Relaxed structures from a DFT study of Sn on Hf's site next to Ta on Hf's site in HfO2 (P21/c)

They can include metastable forms and reference structures, such as a clean host or a free molecule. Learned potentials proposed many of the starting structures, and made any amorphous part.

A periodic cell (Hf46O96SnTa, charge +1), relaxed in HSE06:
144
Lattice="-4.2463 10.3485 -5.2284 4.2463 10.3485 5.2284 11.134 -5.1742 -5.2284" pbc="T T T"
Ta 7.763 7.509 -8.954
O 6.206 6.558 -8.116
O 6.671 4.023 -7.696
O 6.723 9.073 -7.743
O 8.531 1.717 -7.05
O 3.422 6.862 -7.065
O 8.447 6.863 -7.113
Hf 5.108 2.808 -6.752
Hf -0.027 7.98 -6.752
Hf 5.123 7.977 -6.77
Hf 7.349 0.224 -6.31
Hf 2.215 5.393 -6.318
Hf 2.217 10.559 -6.313
Hf 7.344 10.559 -6.312
Sn 7.384 5.325 -6.239
O 9.087 -0.867 -6.019
O 3.918 4.277 -6.009
O 9.094 4.29 -6.006
O 9.047 9.448 -6.016
O -1.216 9.479 -5.992
O 3.926 9.458 -6.019
O 10.94 -3.828 -5.351
O 5.812 6.462 -5.417
O 5.776 1.334 -5.342
O 10.91 1.306 -5.345
O 0.647 6.507 -5.345
O 10.887 6.504 -5.345
O 0.634 11.674 -5.337
O 5.774 11.675 -5.339
O 10.896 11.68 -5.347
O 6.265 3.838 -5.107
O 1.106 9.022 -5.105
O 6.238 9.003 -5.119
O 8.102 0.888 -4.434
O 2.976 6.07 -4.446
O 8.124 6.07 -4.432
O 2.956 11.228 -4.431
O 8.091 11.229 -4.436
O -2.201 11.298 -4.409
Hf 9.786 15.322 -4.151
Hf 9.803 -0.216 -4.129
Hf 4.669 4.955 -4.142
Hf 9.834 4.95 -4.114
Hf -0.439 10.131 -4.128
Hf 4.673 10.132 -4.14
Hf 9.805 10.144 -4.137
Hf 6.912 2.367 -3.69
Hf 12.033 2.362 -3.695
Hf 1.78 7.547 -3.706
Hf 6.918 7.554 -3.706
Hf 12.028 7.554 -3.703
Hf 1.772 12.717 -3.701
Hf 6.903 12.721 -3.7
Hf 12.04 12.729 -3.705
O 8.596 -1.674 -3.395
O 3.48 3.478 -3.399
O 8.619 3.474 -3.396
O 3.484 8.647 -3.402
O -1.65 8.672 -3.394
O 8.618 8.653 -3.4
O -1.744 13.773 -3.413
O 3.472 13.827 -3.4
O 8.631 13.816 -3.411
O 5.337 6.44 -2.758
O 10.458 1.247 -2.721
O 5.334 1.257 -2.725
O 0.205 6.437 -2.735
O 10.465 6.435 -2.723
O 0.181 11.606 -2.727
O 5.328 11.61 -2.73
O 10.468 11.638 -2.732
O 5.327 16.786 -2.724
O 5.796 -1.259 -2.491
O 0.672 3.923 -2.482
O 5.802 3.918 -2.496
O 10.942 3.912 -2.491
O 0.681 9.094 -2.503
O 5.808 9.095 -2.502
O 10.935 9.108 -2.495
O 0.604 14.251 -2.503
O 5.802 14.268 -2.498
O 2.523 1.694 -1.823
O 7.652 1.701 -1.813
O 12.778 1.7 -1.815
O 2.526 6.866 -1.824
O 7.65 6.881 -1.823
O 12.779 6.887 -1.822
O 2.508 12.058 -1.818
O 7.652 12.053 -1.824
O 2.512 17.229 -1.819
Hf -0.899 2.803 -1.541
Hf 4.237 2.795 -1.527
Hf 9.361 2.801 -1.517
Hf -0.881 7.964 -1.528
Hf 4.24 7.977 -1.531
Hf 9.36 7.985 -1.52
Hf -0.922 13.127 -1.515
Hf 4.229 13.153 -1.526
Hf 1.328 0.207 -1.115
Hf 1.351 5.393 -1.092
Hf 6.465 5.388 -1.091
Hf 11.584 5.397 -1.085
Hf 1.334 10.563 -1.086
Hf 6.46 10.567 -1.089
Hf 1.321 15.734 -1.092
O 3.038 4.273 -0.779
O 8.172 4.29 -0.787
O 13.31 4.309 -0.802
O 3.043 9.463 -0.797
O 8.17 9.466 -0.785
O 3.033 14.643 -0.794
O 4.876 6.485 -0.12
O 10.011 6.51 -0.111
O 4.886 11.678 -0.117
O 5.359 3.839 0.122
O 10.494 3.847 0.119
O 0.241 9.004 0.12
O 5.36 9.01 0.111
O 10.495 9.026 0.118
O 0.231 14.19 0.112
O 5.356 14.196 0.12
O 0.236 19.376 0.125
O 0.267 3.772 0.176
O 2.079 6.038 0.801
O 7.206 6.061 0.79
O 12.332 6.07 0.782
O 2.07 11.225 0.796
O 7.208 11.24 0.79
O 2.078 16.421 0.788
Hf 3.782 4.948 1.085
Hf 8.918 4.963 1.091
Hf 3.787 10.13 1.079
Hf 8.917 10.137 1.089
Hf 3.791 15.314 1.083
Hf 6.018 7.541 1.524
Hf 11.141 7.554 1.532
Hf 6.02 12.721 1.525
O 2.609 8.632 1.817
O 7.72 8.656 1.834
O 2.606 13.822 1.816
O 4.448 6.423 2.492
O 4.446 11.603 2.493
O 4.921 9.093 2.729
Hf 3.35 7.976 3.703

A periodic cell (Hf46O96SnTa, charge -1), relaxed in HSE06:
144
Lattice="-4.2463 10.3485 -5.2284 4.2463 10.3485 5.2284 11.134 -5.1742 -5.2284" pbc="T T T"
Hf 7.781 7.552 -8.94
O 6.088 6.571 -8.14
O 6.569 3.77 -7.912
O 6.68 9.13 -7.72
O 8.563 6.996 -7.106
O 8.514 1.722 -7.047
O 3.402 6.891 -7.034
Hf 5.095 2.806 -6.761
Hf 5.151 7.946 -6.754
Hf -0.012 7.977 -6.754
Hf 7.332 0.21 -6.33
Sn 7.433 5.345 -6.338
Hf 2.211 5.392 -6.316
Hf 2.232 10.547 -6.299
Hf 7.352 10.577 -6.314
O 9.047 -0.892 -6.019
O 3.915 4.323 -6.027
O 9.244 4.308 -5.97
O -1.183 9.472 -6.025
O 3.971 9.463 -6.012
O 9.082 9.51 -6.034
O 10.918 -3.852 -5.406
O 5.759 1.247 -5.369
O 10.902 1.333 -5.345
O 0.629 6.51 -5.348
O 10.901 6.521 -5.327
O 0.659 11.676 -5.339
O 5.765 11.672 -5.347
O 10.892 11.688 -5.336
O 5.618 6.71 -5.089
O 1.128 9.015 -5.107
O 6.353 9.028 -5.065
O 6.054 3.668 -5.012
O 8.09 0.896 -4.449
O 2.916 6.024 -4.411
O -2.164 11.228 -4.444
O 2.969 11.204 -4.417
O 8.1 11.264 -4.437
O 8.084 6.189 -4.272
Hf 9.792 15.31 -4.152
Hf 9.789 -0.213 -4.133
Hf 4.667 4.95 -4.136
Hf 9.837 4.949 -4.106
Hf -0.462 10.129 -4.137
Hf 4.693 10.11 -4.143
Hf 9.782 10.129 -4.142
Hf 6.881 2.345 -3.692
Hf 12.045 2.369 -3.7
Hf 1.78 7.541 -3.699
Ta 6.875 7.518 -3.681
Hf 12.028 7.552 -3.704
Hf 1.778 12.709 -3.699
Hf 6.887 12.727 -3.7
Hf 12.002 12.726 -3.715
O 8.569 -1.649 -3.384
O 3.463 3.478 -3.384
O 8.583 3.499 -3.404
O -1.647 8.641 -3.408
O 3.495 8.632 -3.399
O 8.522 8.663 -3.405
O 3.494 13.796 -3.427
O -1.619 13.851 -3.44
O 8.497 13.889 -3.388
O 5.326 1.25 -2.724
O 10.45 1.282 -2.734
O 0.218 6.417 -2.733
O 5.371 6.433 -2.677
O 10.454 6.441 -2.715
O 0.207 11.6 -2.728
O 5.324 11.577 -2.724
O 10.451 11.551 -2.729
O 5.332 16.781 -2.73
O 5.803 -1.253 -2.491
O 0.677 3.911 -2.496
O 5.789 3.924 -2.458
O 10.923 3.926 -2.498
O 0.682 9.084 -2.495
O 5.829 9.052 -2.513
O 10.895 9.063 -2.505
O 0.702 14.275 -2.502
O 5.779 14.266 -2.494
O 2.525 1.706 -1.824
O 7.646 1.703 -1.794
O 12.779 1.721 -1.818
O 2.524 6.883 -1.808
O 7.586 6.939 -1.814
O 12.775 6.876 -1.828
O 2.513 12.057 -1.814
O 7.636 12.05 -1.819
O 2.517 17.237 -1.813
Hf -0.892 2.801 -1.53
Hf 4.231 2.804 -1.519
Hf 9.353 2.803 -1.528
Hf -0.879 7.957 -1.531
Hf 4.229 7.977 -1.516
Hf 9.348 7.974 -1.519
Hf 4.228 13.144 -1.528
Hf -0.888 13.169 -1.548
Hf 1.337 0.213 -1.104
Hf 1.337 5.382 -1.085
Hf 6.449 5.378 -1.064
Hf 11.58 5.4 -1.081
Hf 1.321 10.56 -1.078
Hf 6.464 10.558 -1.087
Hf 1.334 15.739 -1.076
O 3.056 4.305 -0.797
O 8.174 4.314 -0.805
O 13.285 4.289 -0.796
O 3.058 9.483 -0.805
O 8.167 9.461 -0.79
O 3.051 14.642 -0.807
O 4.886 6.513 -0.098
O 9.981 6.499 -0.123
O 4.896 11.677 -0.125
O 5.367 3.844 0.127
O 10.47 3.839 0.106
O 0.23 3.856 0.113
O 5.369 9.019 0.103
O 10.487 8.993 0.111
O 0.243 14.208 0.128
O 5.358 14.186 0.112
O 0.258 19.375 0.053
O 0.328 9.025 0.162
O 7.201 6.048 0.81
O 2.088 6.063 0.79
O 12.302 6.068 0.775
O 2.089 11.24 0.793
O 7.208 11.227 0.791
O 2.085 16.386 0.795
Hf 3.805 4.97 1.093
Hf 8.919 4.961 1.09
Hf 3.797 10.141 1.077
Hf 8.927 10.133 1.081
Hf 3.794 15.307 1.081
Hf 6.021 7.553 1.532
Hf 11.154 7.554 1.538
Hf 6.024 12.723 1.526
O 2.625 8.647 1.821
O 7.738 8.634 1.815
O 2.605 13.819 1.816
O 4.45 6.438 2.512
O 4.455 11.607 2.475
O 4.94 9.098 2.702
Hf 3.365 7.987 3.698

A periodic cell (Hf46O96SnTa, charge +1), relaxed in DD-r2SCAN (22% exact exchange):
144
Lattice="-4.2408 10.328 -5.2028 4.2408 10.328 5.2028 11.0645 -5.164 -5.2028" pbc="T T T"
Ta 7.7 7.497 -8.908
O 6.153 6.533 -8.06
O 6.627 4.012 -7.665
O 6.677 9.052 -7.712
O 8.378 6.862 -7.062
O 8.455 1.733 -6.997
O 3.372 6.867 -7.012
Hf 5.068 2.798 -6.719
Hf -0.043 7.96 -6.719
Hf 5.08 7.956 -6.736
Hf 7.295 0.219 -6.28
Hf 2.185 5.377 -6.288
Hf 2.188 10.535 -6.283
Hf 7.29 10.533 -6.282
Sn 7.329 5.314 -6.213
O 9.041 -0.847 -6.008
O 3.897 4.288 -5.999
O 9.043 4.301 -5.996
O 8.999 9.447 -6.005
O -1.213 9.477 -5.981
O 3.905 9.459 -6.008
O 5.765 6.449 -5.386
O 10.866 -3.818 -5.316
O 5.727 1.333 -5.311
O 10.835 1.306 -5.313
O 0.623 6.496 -5.314
O 10.814 6.493 -5.314
O 0.611 11.652 -5.307
O 5.725 11.653 -5.308
O 10.821 11.658 -5.316
O 6.231 3.83 -5.091
O 1.094 9.002 -5.085
O 6.201 8.982 -5.1
O 8.036 0.865 -4.396
O 2.936 6.037 -4.407
O 8.057 6.038 -4.398
O 2.916 11.185 -4.392
O 8.026 11.185 -4.398
O -2.212 11.258 -4.373
Hf 9.746 -0.213 -4.11
Hf 4.639 4.948 -4.124
Hf 9.775 4.943 -4.096
Hf -0.447 10.114 -4.109
Hf 4.641 10.115 -4.12
Hf 9.748 10.125 -4.117
Hf 9.73 15.292 -4.13
Hf 6.867 2.366 -3.674
Hf 11.963 2.36 -3.677
Hf 1.759 7.534 -3.688
Hf 6.873 7.54 -3.689
Hf 11.958 7.54 -3.685
Hf 1.753 12.694 -3.683
Hf 6.858 12.697 -3.683
Hf 11.967 12.707 -3.686
O 8.561 -1.693 -3.398
O 8.583 3.446 -3.398
O 3.47 3.45 -3.402
O -1.638 8.636 -3.394
O 3.472 8.608 -3.404
O 8.582 8.614 -3.402
O -1.731 13.729 -3.411
O 3.461 13.779 -3.402
O 8.596 13.767 -3.413
O 10.394 1.24 -2.703
O 5.295 1.251 -2.708
O 0.19 6.422 -2.717
O 5.298 6.424 -2.74
O 10.401 6.418 -2.705
O 0.168 11.58 -2.71
O 5.289 11.584 -2.711
O 10.403 11.608 -2.713
O 5.288 16.75 -2.706
O 5.769 -1.255 -2.484
O 0.669 3.915 -2.476
O 5.774 3.911 -2.491
O 10.889 3.905 -2.484
O 0.678 9.077 -2.496
O 5.78 9.078 -2.496
O 10.883 9.09 -2.489
O 0.603 14.223 -2.497
O 5.774 14.24 -2.491
O 2.493 1.709 -1.799
O 7.597 1.717 -1.788
O 12.697 1.716 -1.788
O 2.496 6.871 -1.797
O 7.595 6.885 -1.799
O 12.698 6.892 -1.794
O 7.598 12.048 -1.798
O 2.477 12.054 -1.792
O 2.481 17.214 -1.793
Hf -0.896 2.793 -1.533
Hf 4.214 2.786 -1.521
Hf 9.314 2.791 -1.51
Hf -0.88 7.947 -1.519
Hf 4.217 7.956 -1.524
Hf 9.313 7.964 -1.513
Hf -0.917 13.097 -1.508
Hf 4.206 13.123 -1.518
Hf 1.318 0.203 -1.11
Hf 1.338 5.378 -1.086
Hf 6.43 5.373 -1.086
Hf 11.524 5.381 -1.08
Hf 1.324 10.537 -1.082
Hf 6.425 10.541 -1.084
Hf 1.311 15.699 -1.087
O 3.035 4.282 -0.792
O 8.145 4.3 -0.801
O 13.259 4.32 -0.816
O 3.041 9.463 -0.811
O 8.143 9.466 -0.8
O 3.031 14.633 -0.808
O 4.846 6.474 -0.115
O 9.958 6.498 -0.106
O 4.856 11.656 -0.111
O 5.341 3.828 0.115
O 10.451 3.837 0.113
O 0.247 8.985 0.114
O 5.342 8.989 0.105
O 10.452 9.005 0.112
O 0.238 14.159 0.106
O 5.338 14.166 0.114
O 0.244 19.336 0.119
O 0.275 3.762 0.168
O 2.057 6.005 0.815
O 7.161 6.029 0.803
O 12.262 6.036 0.797
O 2.049 11.182 0.81
O 7.163 11.196 0.803
O 2.057 16.368 0.802
Hf 3.77 4.942 1.079
Hf 8.881 4.955 1.085
Hf 3.775 10.112 1.074
Hf 8.88 10.119 1.084
Hf 3.777 15.287 1.078
Hf 5.993 7.528 1.515
Hf 11.091 7.541 1.524
Hf 5.995 12.699 1.516
O 2.617 8.593 1.79
O 7.703 8.618 1.807
O 2.614 13.773 1.79
O 4.428 6.408 2.485
O 4.426 11.577 2.487
O 4.913 9.076 2.71
Hf 3.348 7.956 3.684

A periodic cell (Hf46O96SnTa, charge -1), relaxed in DD-r2SCAN (22% exact exchange):
144
Lattice="-4.2408 10.328 -5.2028 4.2408 10.328 5.2028 11.0645 -5.164 -5.2028" pbc="T T T"
Hf 7.714 7.538 -8.897
O 6.027 6.558 -8.097
O 6.519 3.763 -7.876
O 6.63 9.113 -7.689
O 8.436 1.743 -6.99
O 3.35 6.895 -6.983
O 8.48 7.003 -7.047
Hf 5.054 2.796 -6.726
Hf 5.107 7.926 -6.72
Hf -0.031 7.957 -6.72
Hf 7.276 0.206 -6.299
Sn 7.391 5.333 -6.309
Hf 2.181 5.377 -6.284
Hf 2.2 10.522 -6.268
Hf 7.295 10.552 -6.284
O 8.999 -0.871 -6.009
O 3.892 4.332 -6.014
O 9.204 4.335 -5.969
O -1.18 9.473 -6.013
O 3.944 9.461 -5.998
O 9.034 9.511 -6.024
O 10.843 -3.844 -5.374
O 5.708 1.242 -5.338
O 10.826 1.331 -5.313
O 0.604 6.497 -5.315
O 10.827 6.511 -5.295
O 0.632 11.653 -5.307
O 5.714 11.65 -5.315
O 10.816 11.665 -5.306
O 5.566 6.702 -5.059
O 1.113 8.993 -5.087
O 6.01 3.651 -4.989
O 6.312 9.007 -5.046
O 8.024 0.874 -4.411
O 2.876 5.992 -4.371
O -2.183 11.182 -4.4
O 2.926 11.161 -4.377
O 8.033 11.221 -4.398
O 8.02 6.157 -4.241
Hf 9.731 -0.21 -4.113
Hf 4.636 4.941 -4.118
Hf 9.776 4.944 -4.086
Hf -0.47 10.111 -4.116
Hf 4.657 10.093 -4.122
Hf 9.723 10.112 -4.122
Hf 9.733 15.282 -4.13
Hf 6.834 2.34 -3.673
Hf 11.972 2.366 -3.681
Hf 1.758 7.528 -3.681
Ta 6.827 7.505 -3.663
Hf 11.956 7.539 -3.686
Hf 1.756 12.686 -3.681
Hf 6.838 12.703 -3.681
Hf 11.932 12.703 -3.698
O 8.527 -1.662 -3.384
O 3.448 3.453 -3.382
O 8.543 3.473 -3.408
O -1.634 8.601 -3.41
O 3.479 8.596 -3.397
O 8.481 8.627 -3.405
O 3.48 13.747 -3.428
O -1.604 13.795 -3.443
O 8.457 13.841 -3.389
O 5.284 1.245 -2.704
O 10.383 1.276 -2.715
O 0.2 6.403 -2.713
O 5.329 6.417 -2.659
O 10.387 6.425 -2.698
O 10.385 11.526 -2.711
O 0.189 11.574 -2.708
O 5.281 11.551 -2.705
O 5.29 16.744 -2.71
O 5.771 -1.249 -2.484
O 0.671 3.906 -2.489
O 5.76 3.917 -2.451
O 10.867 3.919 -2.49
O 5.799 9.034 -2.505
O 10.84 9.046 -2.498
O 0.678 9.067 -2.488
O 0.696 14.247 -2.494
O 5.748 14.238 -2.486
O 2.491 1.723 -1.794
O 7.589 1.717 -1.767
O 12.696 1.737 -1.791
O 2.49 6.889 -1.78
O 7.533 6.939 -1.791
O 12.693 6.881 -1.802
O 7.577 12.044 -1.792
O 2.48 12.052 -1.787
O 2.483 17.223 -1.785
Hf -0.891 2.79 -1.522
Hf 4.206 2.795 -1.511
Hf 9.303 2.794 -1.52
Hf -0.878 7.939 -1.522
Hf 4.204 7.957 -1.507
Hf 9.299 7.954 -1.511
Hf -0.888 13.137 -1.537
Hf 4.204 13.113 -1.52
Hf 1.326 0.208 -1.098
Hf 1.325 5.367 -1.079
Hf 6.413 5.363 -1.06
Hf 11.518 5.385 -1.075
Hf 1.309 10.534 -1.073
Hf 6.427 10.532 -1.082
Hf 1.322 15.703 -1.071
O 3.053 4.317 -0.81
O 8.145 4.324 -0.818
O 13.232 4.299 -0.809
O 3.053 9.483 -0.818
O 8.135 9.457 -0.801
O 3.048 14.633 -0.821
O 4.854 6.501 -0.093
O 9.925 6.488 -0.116
O 4.864 11.654 -0.118
O 0.263 19.332 0.049
O 0.234 3.843 0.108
O 5.346 3.833 0.123
O 10.424 3.829 0.101
O 5.347 8.997 0.098
O 10.442 8.972 0.104
O 0.247 14.176 0.121
O 5.338 14.154 0.107
O 0.328 9 0.155
O 2.063 6.026 0.807
O 7.153 6.015 0.823
O 12.231 6.036 0.788
O 2.065 11.194 0.808
O 7.16 11.183 0.807
O 2.06 16.329 0.812
Hf 3.789 4.961 1.089
Hf 8.879 4.953 1.086
Hf 3.782 10.123 1.073
Hf 8.886 10.113 1.077
Hf 3.78 15.279 1.077
Hf 5.993 7.539 1.524
Hf 11.102 7.541 1.53
Hf 5.996 12.7 1.519
O 2.631 8.606 1.793
O 7.718 8.594 1.789
O 2.613 13.768 1.788
O 4.428 6.421 2.504
O 4.434 11.581 2.468
O 4.928 9.081 2.685
Hf 3.359 7.967 3.68

A periodic cell (Hf46O96SnTa, charge +1), relaxed in r2SCAN:
144
Lattice="-4.2421 10.3633 -5.2226 4.2421 10.3633 5.2226 11.0983 -5.1817 -5.2226" pbc="T T T"
Ta 7.735 7.52 -8.942
O 6.183 6.544 -8.082
O 6.653 4.013 -7.7
O 6.705 9.086 -7.739
O 8.419 6.898 -7.087
O 8.488 1.739 -7.022
O 3.391 6.892 -7.035
Hf 5.103 7.99 -6.759
Hf 5.089 2.81 -6.744
Hf -0.03 7.993 -6.743
Hf 7.319 0.224 -6.306
Hf 2.198 5.4 -6.314
Hf 2.201 10.577 -6.31
Hf 7.315 10.575 -6.308
Sn 7.351 5.339 -6.244
O 9.069 -0.849 -6.033
O 3.914 4.304 -6.025
O 9.079 4.318 -6.022
O -1.207 9.51 -6.007
O 3.922 9.493 -6.034
O 9.031 9.483 -6.032
O 5.776 6.478 -5.4
O 10.893 -3.832 -5.337
O 5.745 1.337 -5.333
O 10.865 1.312 -5.335
O 0.629 6.519 -5.337
O 10.846 6.518 -5.335
O 0.617 11.693 -5.33
O 5.743 11.694 -5.331
O 10.852 11.699 -5.338
O 6.251 3.84 -5.108
O 1.109 9.032 -5.103
O 6.227 9.014 -5.117
O 8.062 0.867 -4.409
O 2.949 6.055 -4.42
O 8.085 6.06 -4.411
O 2.931 11.223 -4.407
O 8.052 11.223 -4.412
O -2.208 11.292 -4.388
Hf 9.776 -0.219 -4.124
Hf 4.656 4.96 -4.136
Hf 9.807 4.956 -4.11
Hf -0.438 10.142 -4.123
Hf 4.66 10.145 -4.134
Hf 9.779 10.155 -4.131
Hf 9.76 15.338 -4.145
Hf 6.887 2.369 -3.69
Hf 11.994 2.363 -3.693
Hf 1.767 7.554 -3.704
Hf 6.891 7.562 -3.704
Hf 11.99 7.561 -3.7
Hf 1.762 12.733 -3.699
Hf 6.876 12.735 -3.7
Hf 11.998 12.745 -3.702
O 8.586 -1.703 -3.414
O 3.481 3.46 -3.417
O 8.606 3.458 -3.415
O 3.484 8.637 -3.42
O 8.605 8.644 -3.417
O -1.638 8.665 -3.41
O -1.725 13.778 -3.429
O 3.473 13.825 -3.418
O 8.616 13.812 -3.429
O 10.419 1.244 -2.716
O 5.307 1.255 -2.721
O 0.192 6.443 -2.73
O 5.31 6.445 -2.75
O 10.425 6.44 -2.717
O 0.171 11.619 -2.723
O 5.3 11.623 -2.724
O 10.427 11.645 -2.726
O 5.301 16.806 -2.719
O 5.79 -1.259 -2.492
O 0.679 3.93 -2.484
O 5.795 3.925 -2.498
O 10.922 3.919 -2.491
O 0.687 9.109 -2.504
O 5.8 9.11 -2.503
O 10.916 9.12 -2.496
O 0.616 14.274 -2.504
O 5.795 14.289 -2.498
O 2.502 1.716 -1.802
O 7.618 1.724 -1.793
O 12.73 1.723 -1.793
O 2.505 6.897 -1.801
O 7.616 6.909 -1.802
O 12.732 6.916 -1.798
O 2.488 12.095 -1.796
O 7.617 12.089 -1.803
O 2.492 17.274 -1.797
Hf -0.894 2.808 -1.536
Hf 4.228 2.8 -1.525
Hf 9.34 2.806 -1.515
Hf -0.877 7.978 -1.524
Hf 4.231 7.989 -1.528
Hf 9.338 7.997 -1.517
Hf -0.909 13.151 -1.511
Hf 4.22 13.173 -1.522
Hf 1.32 0.208 -1.115
Hf 1.342 5.402 -1.092
Hf 6.444 5.397 -1.092
Hf 11.55 5.404 -1.086
Hf 1.328 10.579 -1.088
Hf 6.439 10.582 -1.089
Hf 1.316 15.759 -1.092
O 3.043 4.299 -0.8
O 8.164 4.315 -0.807
O 13.289 4.334 -0.822
O 3.048 9.496 -0.817
O 8.161 9.499 -0.806
O 3.039 14.683 -0.814
O 4.854 6.497 -0.117
O 9.978 6.521 -0.109
O 4.864 11.696 -0.113
O 5.357 3.841 0.117
O 10.478 3.849 0.115
O 0.252 9.015 0.117
O 5.358 9.019 0.107
O 10.479 9.035 0.114
O 0.243 14.208 0.11
O 5.354 14.213 0.116
O 0.248 19.4 0.119
O 0.278 3.777 0.168
O 2.062 6.026 0.821
O 7.177 6.048 0.808
O 12.291 6.056 0.803
O 2.055 11.219 0.815
O 7.179 11.233 0.809
O 2.063 16.423 0.807
Hf 3.78 4.956 1.084
Hf 8.901 4.967 1.091
Hf 3.783 10.141 1.08
Hf 8.9 10.149 1.09
Hf 3.787 15.334 1.084
Hf 6.003 7.549 1.519
Hf 11.112 7.562 1.527
Hf 6.003 12.736 1.521
O 2.619 8.622 1.794
O 7.717 8.646 1.81
O 2.616 13.82 1.794
O 4.431 6.43 2.492
O 4.428 11.616 2.494
O 4.923 9.108 2.721
Hf 3.351 7.988 3.699

A periodic cell (Hf46O96SnTa, charge -1), relaxed in r2SCAN:
144
Lattice="-4.2421 10.3633 -5.2226 4.2421 10.3633 5.2226 11.0983 -5.1817 -5.2226" pbc="T T T"
Hf 7.745 7.559 -8.931
O 6.054 6.57 -8.12
O 6.553 3.784 -7.892
O 6.66 9.145 -7.718
O 8.509 7.033 -7.072
O 8.468 1.747 -7.016
O 3.371 6.919 -7.007
Hf 5.075 2.807 -6.751
Hf -0.019 7.989 -6.744
Hf 5.131 7.96 -6.743
Hf 7.301 0.212 -6.325
Sn 7.399 5.349 -6.333
Hf 2.195 5.401 -6.31
Hf 2.212 10.564 -6.294
Hf 7.319 10.593 -6.31
O 9.028 -0.873 -6.035
O 3.911 4.347 -6.04
O 9.231 4.341 -5.991
O -1.176 9.506 -6.038
O 3.959 9.494 -6.024
O 9.063 9.547 -6.05
O 10.871 -3.856 -5.394
O 5.726 1.252 -5.359
O 10.856 1.335 -5.335
O 0.611 6.52 -5.338
O 10.857 6.533 -5.318
O 0.638 11.694 -5.33
O 5.731 11.691 -5.338
O 10.846 11.707 -5.327
O 5.596 6.709 -5.095
O 1.126 9.023 -5.104
O 6.334 9.037 -5.069
O 6.048 3.675 -5.014
O 8.05 0.877 -4.425
O 2.894 6.014 -4.387
O -2.18 11.219 -4.414
O 2.941 11.2 -4.392
O 8.058 11.258 -4.412
O 8.048 6.172 -4.261
Hf 9.762 -0.216 -4.127
Hf 4.653 4.953 -4.129
Hf 9.808 4.954 -4.102
Hf -0.463 10.14 -4.129
Hf 4.676 10.122 -4.136
Hf 9.753 10.142 -4.137
Hf 9.763 15.33 -4.145
Hf 6.855 2.344 -3.689
Hf 12.005 2.368 -3.697
Hf 1.766 7.549 -3.697
Ta 6.851 7.526 -3.678
Hf 11.987 7.561 -3.702
Hf 1.764 12.725 -3.696
Hf 6.858 12.742 -3.698
Hf 11.964 12.743 -3.713
O -1.603 13.841 -3.461
O 8.553 -1.673 -3.402
O 3.461 3.461 -3.4
O 8.567 3.485 -3.422
O -1.633 8.63 -3.425
O 3.491 8.624 -3.414
O 8.508 8.659 -3.419
O 3.492 13.795 -3.442
O 8.486 13.883 -3.407
O 5.297 1.25 -2.717
O 10.408 1.28 -2.727
O 0.202 6.422 -2.726
O 5.339 6.438 -2.673
O 10.411 6.448 -2.711
O 0.19 11.613 -2.721
O 5.293 11.591 -2.718
O 10.408 11.568 -2.723
O 5.303 16.801 -2.723
O 5.792 -1.252 -2.491
O 0.681 3.918 -2.496
O 5.78 3.932 -2.461
O 10.901 3.933 -2.498
O 0.688 9.099 -2.496
O 5.816 9.07 -2.511
O 10.874 9.08 -2.504
O 0.706 14.297 -2.502
O 5.771 14.289 -2.494
O 2.501 1.729 -1.798
O 7.611 1.725 -1.772
O 12.729 1.745 -1.794
O 2.5 6.913 -1.784
O 12.726 6.906 -1.805
O 7.556 6.961 -1.794
O 2.491 12.093 -1.791
O 7.597 12.085 -1.796
O 2.493 17.282 -1.789
Hf -0.889 2.805 -1.526
Hf 4.22 2.808 -1.515
Hf 9.329 2.808 -1.524
Hf -0.875 7.969 -1.526
Hf 4.217 7.989 -1.512
Hf 9.325 7.987 -1.515
Hf -0.888 13.186 -1.542
Hf 4.218 13.163 -1.524
Hf 1.328 0.214 -1.103
Hf 1.328 5.389 -1.085
Hf 6.427 5.387 -1.065
Hf 11.544 5.409 -1.082
Hf 1.312 10.576 -1.079
Hf 6.439 10.573 -1.088
Hf 1.325 15.762 -1.077
O 3.06 4.332 -0.817
O 8.163 4.339 -0.823
O 13.262 4.316 -0.816
O 3.06 9.516 -0.823
O 8.154 9.492 -0.807
O 3.054 14.684 -0.826
O 4.862 6.524 -0.095
O 9.945 6.512 -0.118
O 4.871 11.696 -0.12
O 5.363 3.845 0.124
O 10.451 3.842 0.103
O 0.238 3.856 0.11
O 5.363 9.027 0.102
O 10.469 9.004 0.108
O 0.251 14.224 0.124
O 5.354 14.202 0.11
O 0.265 19.399 0.056
O 0.335 9.03 0.158
O 2.068 6.046 0.813
O 7.17 6.035 0.829
O 12.258 6.055 0.794
O 2.07 11.232 0.814
O 7.176 11.221 0.813
O 2.065 16.386 0.817
Hf 3.799 4.973 1.095
Hf 8.899 4.965 1.092
Hf 8.906 10.144 1.084
Hf 3.79 10.153 1.08
Hf 3.788 15.326 1.083
Hf 6.002 7.56 1.529
Hf 11.122 7.562 1.534
Hf 6.005 12.738 1.523
O 2.633 8.635 1.798
O 7.731 8.624 1.793
O 2.615 13.814 1.792
O 4.43 6.443 2.513
O 4.435 11.62 2.477
O 4.939 9.112 2.7
Hf 3.362 7.999 3.697
